Computed values

[DFT (PBEsol)] SrSb₃O₆ in R-3, wavelength: 633, thickness: 10: 633 nm reflectivity = 16 %, plasmonic figure of merit −ε′/ε″ at 633 nm = 0.00, L* value = 52, CIE a* = -2, CIELAB b* = -9.5, metric chroma (C*) = 10